* CsBrF2 (R-3m): evGW0@r2SCAN theoretical Eg (direct) 7.581 eV